formula  space group  case  theory  remark  computed minimum direct energy gap [eV]  expt.
Co4AsP3Se4  Cm, no. 8  on the lattice of Co4AsP3S4  HSE06  doubtful  0.969  -
Ba3ZnSe4  R-3c, no. 167  +0.8% uniaxial strain along [0001]  r2SCAN  -  2.236  -
C7H5NO5  P-1, no. 2  -0.75% biaxial strain in the (001) plane  rVV10  -  2.293  -
monoclinic Bi2O3  -  +3% biaxial strain in the (001) plane  HSE06  -  3.621  unstrained Bi2O3 (β, tetragonal, P-421c): band gap 2.58 eV